formula & case & functional & remark & overall classical barrier height (ZPE excluded) [eV] & barrier zero-point correction ΔZPE [eV] & frequency prefactor evaluated at 300 °C [s⁻¹] \\
\hline
S migration toward the Si/Ti-terminated (0001) face of Ti$_{5}$Si$_{3}$ from just beneath it & 2.1 S nm⁻², initial state: lowest-energy site 2.15–4.3 Å deep, final state: lowest-energy site ≤ 2.15 Å deep & rev-vdW-DF2 & not checked against measurements & 3.73 & -0.02 & 6.5e+12 \\